Calculated properties

According to optB86b-vdW, a bilayer of MoSiGeN4 (N-Si-N-Mo-N-Ge-N from the bottom) on WSi2N4 in AbBcBbA AcCbCcA stacking (stacking listed bottom to top, anions in uppercase, layers strained to a common in-plane lattice constant) (remark: not checked against measurements) has a ΔE vs. AbBcBbA BaAcAaB stacking of 80.50 meV per unit cell, a vertical distance between the nearest atomic planes of adjacent layers of 3.463 Å and a potential step ΔV (upper minus lower vacuum) of -566.4 mV.